Computed values

formula	symmetry	case	functional	remark	result
F⁻ attack on a WO2(OH)-OWO2OH cluster representing WO3 with W–O bond rupture in aqueous medium	-	alternative path (not the lowest found) with the incoming ligand adding to the metal first, 3 extra explicit waters, 1 M etchant	ωB97M-V/C-PCM//B3LYP-D4	this method missed its lab check; the metal has fewer neighbors than in many solids, so may react far more easily than its film; the metal may hold too few waters; ωB97M-V's barriers on metals are below measured ones; forms with a further bridge, which can be much lower, were left out	Gibbs energy barrier at 25 °C (largest rise from the reactants or any minimum reached first) 50.7 kJ/mol
bare (110)-oriented Mo	-	band of the Si-Cl stretch of Cl bonded to Si (mixed with the symmetric Mo-Si stretch of Si bonded to Cl and three Mo; one mode per cell) at the reacting site after the step SiH2Cl2 → SiH2Cl* + Cl*, 1.1 nm² surface cell	r2SCAN+rVV10	the product may have lower forms	mean length of the stretching bonds 2.054 Å; Cartesian force constant between the bond's two atoms (along the bond) 14.8 eV/Å²; share of the named motion in the band 76 %
second transition state in the aqueous cleavage of the Si-O bond of SiF3-OAl(OH)2(H2O) (a cluster model of a silicate of Al) by HF2⁻	-	3 further explicit waters, etchant at 1 mol/L, associative path; at this point: 2 H transfers	B3LYP-D4/C-PCM	-	Si-O distance (bond to the leaving group) 1.682 Å; magnitude of the imaginary frequency 242 cm-1
In-Ga-Zn oxide (amorphous, 3:1:1 metal atomic ratio)	-	metal atom (of those within 4 Å) whose 1s level changes most at an O vacancy (charge +2)	LAK ΔSCF on r2SCAN geometries	not checked against measurements; a learned potential made the glass; some sites include a lasting rearrangement of the glass	scatter (1σ) of the core-level Zn 2p binding-energy shift (over 8 sites where that is Zn) 0.27 eV
reaction COH* → OH* + C* on Al/Cu-terminated θ-CuAl2(101)	-	-	optB88-vdW//rev-vdW-DF2	not checked against measurements; the surface itself rearranges	reaction energy (each species adsorbed separately) -1.57 eV
amorphous In-Ga-Zn oxide (In:Ga:Zn = 2:3:1)	-	O atom (bonded to 1 Ga and 2 Zn; 2.44 Å from the defect) at interstitial H (charge -1; as a hydroxyl; nearest metals Zn at 2.4 Å, Zn at 2.5 Å, In at 2.6 Å, Ga at 2.9 Å and Ga at 3.3 Å)	HSE06 on r2SCAN geometries	such values missed their lab check; a learned potential made the glass; metals trap two of the electrons, and in HSE06 such forms are almost never as stable as charge +1; includes a lasting rearrangement of the glass	quadrupole coupling C_Q of ¹⁷O 4.39 MHz
an extra Mo atom in amorphous Ta2O5	-	charge +5, mean over cells	PBEsol on r2SCAN geometries	not checked against measurements; a learned potential made the glass; a lower path may be missing; a saddle is unconfirmed	barrier to migrate 10 Å from its lowest site 3.04 eV
Au at an Ta site in a-Ta4N	-	mean value over the sites sampled	PBEsol on r2SCAN geometries	not checked against measurements; a learned potential made the glass; sites were chosen for an easy hop of the host's atom	barrier to hop into a neighbouring Ta vacancy 0.90 eV
Ru/o-HfO2/Ru stack in short circuit ((111)-oriented Pca2_1 film, (0001)-oriented metal)	-	6 cation planes thick, hcp Ru strained to fit the film, abrupt single-domain model, polarization counted from cubic fluorite, with 1/2 O removed and 1/2 N added for each outermost cation at its top interface, polarized toward the top interface	r2SCAN+rVV10	not checked against measurements; includes any change in the interface's reconstruction	energy change from the stoichiometric interface (relative to O2 and N2 at 0 K, uncorrected) 2.02 eV per O replaced
H in place of one Si atom 2.8 Å below the Si/Ti-terminated C54-TiSi2(131) surface	-	axes a < b < c, H sits at the side of the vacancy, whose formation is included	rev-vdW-DF2	metastable, as a structure with a displaced host atom lies lower	height of H above the clean surface's top atoms -3.62 Å; displacement of H from the lattice site 1.30 Å; distance from H to the nearest Si 1.80 Å; distance from H to the nearest Ti 1.90 Å; Bader charge of H -0.53 e; largest displacement of a host atom 0.97 Å
the reaction RhCl(CO)2* + Al* → Rh(CO)2* + AlCl* on Al/Rh-terminated RhAl(110) precovered with 15.8 Al per nm²	-	1.01 nm² cell	RPBE//rev-vdW-DF2	the surface itself rearranges; a bond is so stretched that an adsorbate may be little more than its pieces; an adsorbed state may be short-lived; it may split as it lands; no saddle, as the path falls straight to the products; the top lies below the separated reactants or products	energy of the proposed path's top above the separately adsorbed reactants -0.15 eV
interstitial O near the a-HfO2/a-InGaZnO4 interface	-	in a-InGaZnO4 1.1 Å from interface 1, nearest neighbours 1 Hf + 1 O + 1 Zn when q = +2, 2 In + 1 Zn when q = -2	DFT-HSE06	one site in one model; the defect moves or rebonds away from this site	net spin moment (charge state -2) 0.00 μB; length of the O atom's shortest bond, to Zn (charge state -2) 1.900 Å; intrinsic atomic orbital (IAO) charge of the O atom (charge state -2) -1.03 e
monoclinic HfO2	-	defect pair of interstitial H and Hf-site Ta, charge +1, spin 1/2, about C1 symmetry, nucleus: Ta with 7 O at 2.06 to 2.19 Å and 1 H at 2.35 Å, part of the defect and with the most spin	DFT-HSE06	transition-metal guests' couplings missed their lab check; this charge is never the stable one; the orbital term is left out, and may be large; the isotropic part lacks core polarization; in a test radical the isotropic part was over 25% off the all-electron value	axial ¹⁸¹Ta hyperfine coupling b (A∥ = a + 2b) -69.4 MHz
substitutional indium (In_Hf) near the interface in an amorphous HfO2-on-InGaZn4O7 stack, both layers amorphous	-	a-HfO2 side, 2.0 Å from interface 2, site with 8 O nearest neighbors	HISS	one site in one model; includes a wider rearrangement of the stack; not converged with the cell's size; the same calculation in HSE06 missed its lab check	transition level above valence band of amorphous InGaZn4O7 (0/-1) 1.96 eV
gaseous Ni(CO)3(PMe3)	-	name: tricarbonyl(trimethylphosphine)nickel	binary-encounter-Bethe (BEB) theory on G0W0 levels//ωB97X-D3(BJ)	not checked against measurements	total electron-impact ionization cross section at 8 eV 0.0877 Å²; total electron-impact ionization cross section at 10 eV 0.692 Å²; total electron-impact ionization cross section at 12 eV 1.42 Å²; total electron-impact ionization cross section at 15 eV 2.98 Å²; total electron-impact ionization cross section at 20 eV 8.01 Å²; total electron-impact ionization cross section at 30 eV 16.1 Å²
β-Ga2O3	C2/m	Ca on Ga's site next to N on O's site, charge +3, spin 1/2, on the O site with 3 Ga at a mean 1.91 Å and the Ga site with 6 O at a mean 2.00 Å, about C1 symmetry, nucleus: Ga with 3 O at 1.78 to 1.79 Å and 1 N at 2.24 Å, 2.24 Å from the atom with the most spin	DD-PBE0 on HSE06 geometries	-	quadrupole coupling eQVzz/h of ⁶⁹Ga 82.7 MHz; net spin on the atom (in its Voronoi cell) 0.003 electrons
Br2 + Al(OH)2(NH2)(H2O) → NH2Br + AlBr(OH)2(H2O) (in water)	-	1 M undissociated species in pure water, implicit solvent only	ωB97M-V/SMD//B3LYP-D4	checked against only a few measurements	Gibbs energy of reaction at 25 °C 34.6 kJ/mol; electronic energy of reaction 39.6 kJ/mol
hexagonal BN	-	defect pair of N-site C and B-site Be, at the measured lattice, charge +1, spin 1/2, about Cs symmetry, nucleus: N with 2 B at 1.46 Å and 1 Be at 1.67 Å, with the most spin, mean of 2 alike	DFT-HSE06	-	principal ¹⁴N hyperfine value (smallest in size) 4.54 MHz; principal ¹⁴N hyperfine value (middle in size) 4.77 MHz; principal ¹⁴N hyperfine value (largest in size) 74.9 MHz; core-polarization part of the isotropic ¹⁴N hyperfine coupling -23.5 MHz
Si-P bond hydrolysis of Si(OH)3-PH2 (cluster model of P-doped silicon) in water	-	associative reaction in pure water with 3 more waters included explicitly	ωB97M-V/SMD//B3LYP-D4	this method missed its lab check	Gibbs energy of the product complex relative to the separated reactants (25 °C) -72.0 kJ/mol
reaction Ir(EtCp)(chd)* → Ir(cyclo[CH2CHCHCHCHCH])(EtCp)* + H* on Ir(111) precovered with 5.6 NH per nm²	-	1.61 nm² cell, chd: 1,3-cyclohexadiene	harmonic transition-state theory on RPBE//rev-vdW-DF2	counts from the reactant's rearranged layer; the search may have missed a lower arrangement of the layer; any barrier to entering the layer is left out; may be too fast, as any rise to the separated fragments isn't counted	log10 of the reaction probability per collision from the gas (300 °C, if the layer doesn't block it) -21.3
homogeneous gas-phase protolytic reaction between WCl2F3 and HF producing WClF4 and HCl	-	-	ωB97M-V//ωB97X-D3(BJ)	this method missed its lab check on transition metals' reaction enthalpies; strong spin-orbit coupling is left out	reaction enthalpy at 298 K -11.6 kJ/mol; Gibbs energy of reaction at 100 °C and 1 bar -11.2 kJ/mol; Gibbs energy of reaction at 200 °C and 1 bar -11.1 kJ/mol; Gibbs energy of reaction at 300 °C and 1 bar -11.0 kJ/mol; Gibbs energy of reaction at 400 °C and 1 bar -10.9 kJ/mol
Sb adatom at a close-packed Nb(110) step	-	-	transition-state theory on r2SCAN+rVV10 with PBEsol's prefactor	this method missed its lab check on barriers; the program warned about an electronic state; the slab's magnetism may be an artefact	rate per path of hopping on the terrace (25 °C) 3.8e+06 s⁻¹; rate per path of hopping on the terrace (100 °C) 5.2e+07 s⁻¹; rate per path of hopping on the terrace (250 °C) 1e+09 s⁻¹; rate per path of hopping on the terrace (400 °C) 5.4e+09 s⁻¹
GaN	-	defect pair of Ga-site Cd and Ga-site B, charge 0, spin 1/2, about C1 symmetry, nucleus: Ga with 4 N at 1.91 to 2.04 Å, 2.04 Å from the atom with the most spin	r2SCAN on HSE06 geometries	-	quadrupole coupling eQVzz/h of ⁶⁹Ga 21.2 MHz; net spin on the atom (in its Voronoi cell) -0.006 electrons
H interstitial close to the Si(111)/Si3N4 interface	-	interface 1, depth 5.4 Å (a-Si3N4), coordinated by 1 N at charge +1 and by 1 Si at charge -1, EF = Si VBM, H2 reference molecules	DFT-r2SCAN	one site in one model; not checked against measurements	formation energy (charge +1) 0.41 eV
adsorbate-free β-Si3N4(10-10)	-	Cl atom (bonded to Si of the surface) of reacted BCl3 (split into BCl2 (on N) and Cl (on Si)), surface concentration Γ = 0.76 nm⁻²	HSE06 ΔSCF on r2SCAN+rVV10 geometries	its lab check passed, but had no case like this; other products may be lower	core-level Cl 2p3/2 binding energy (from the vacuum level of the adsorbate-free surface, calibrated to one measured line) 205.29 eV
a-In-Ga-O (cation ratio In:Ga = 3:1)	-	O atom (neighbours In at 2.15 Å (which has 5 O), In at 2.20 Å (4 O), In at 2.22 Å (6 O), In at 2.40 Å (6 O); 3.27 Å from the defect) at an O vacancy holding one H (charge 0; as H on metal; the missing O was bonded to 2 In and 1 Ga; nearest metals In at 2.0 Å, Ga at 2.2 Å, Ga at 2.9 Å, In at 3.3 Å and In at 3.6 Å)	DFT-r2SCAN	a learned potential made the glass; it may ionize in a larger cell; this form is never the stable one in HSE06	net s spin on the atom (in its PAW sphere) 0.011 electrons; net p spin on the atom (in its PAW sphere) 0.045 electrons
homogeneous gas reaction in which WH3Cl2 and AlH3 swap ligands to yield WH4Cl and AlH2Cl	-	-	ωB97X-D3(BJ)	-	reaction entropy at 298 K and 1 bar 18.1 J/(mol K); zero-point contribution to the reaction enthalpy 2.1 kJ/mol
hydroxyl-terminated hexagonal La2O3(0001) with a surface OH density of 10.0 nm⁻²	-	band of the rock of CH3 bonded to Si (mixed with the antisymmetric Si-C stretch of CH3 bonded to Si; the lower in wavenumber of 2 such; 2 modes per cell) at the reacting site after the step O-H* + SiMe3(NMe2) → O-SiMe3* + HNMe2, 1.2 nm² surface cell	r2SCAN+rVV10	not checked against measurements; one of several forms of this termination; the product may have lower forms	infrared intensity (per cell, field normal to the surface) 0.9 km/mol
P21/c polymorph of ZrO2 with an overall cation-site Al occupancy of 6.25%, a compensating O-site vacancy fraction of 1.56% and the dopants ordered to fill contiguous cation planes one at a time, perpendicular to the polar polymorph's c axis	-	σ = 0, Zr30Al2O63 supercell	DFT-HSE06	not checked against measurements	shortest edge of the pseudocubic cell 5.139 Å; middle edge of the pseudocubic cell 5.167 Å; longest edge of the pseudocubic cell 5.326 Å
Si vacancy on the Si termination of C11b-phase WSi2(101)	-	non-reconstructed surface, lowest-γ termination	DFT-r2SCAN	this method missed its lab check on pure metals' adatoms; this ideal face wouldn't be stable in equilibrium	migration barrier (along [010]) 1.12 eV; migration barrier (across [010]) 1.50 eV
amorphous Al2O3 film with Mo(110) top and bottom electrodes and 6.2 × 10¹⁴ cm⁻² of extra oxygen	-	O atom (bonded to 3 Al at 1.73 to 1.90 Å; bonded to the added Al; 2.8 Å into the amorphous Al2O3 from the electrode's outer plane) at Al on Mo's site (1.0 Å outside the electrode's outer plane) in a stack	r2SCAN ΔSCF	atoms' shifts narrowly missed their lab check; one small model of the interface; the stack has a lower, rebuilt form	core-level O 1s binding-energy shift (relative to the same atom without the defect) 0.64 eV
isolated GaN(10-10) slab of 6 cation planes built from the P6_3mc wurtzite phase	-	1 Sc_Ga in a bare 2×1 cell of 33 Å², dopants in the first cation layer	r2SCAN+rVV10	not checked against measurements	mean effective coordination number of Sc 3.0; mean bond length of Sc 2.019 Å; mean Bader charge of Sc 1.86 e; mean change in the bond vectors far from the dopants 0.00 Å